First-principles data

TaAu (P4/nmm), +2.4% uniaxial strain along [100], other dimensions held by HSE (remark: without LO-TO splitting) → highest zone-center phonon frequency 176 cm-1